GW (G0W0 from PBEsol) gives cobalt (No. 225) a density of states within about 0.2 eV of the Fermi level of 1.122 states/eV per atom and a spin polarisation near the Fermi level of -70.71 %.